Calculated properties

zinc-blende SiC(110), H-terminated 10.8 Å slab / PBE / surface energy relative to the bulk and H2 molecules: -0.093 J/m²